crystal  space group  theory  B_0 [GPa]
tetragonal Y3LuCo4C4  I-42m  MACE-MPA-0 (machine-learned potential)  149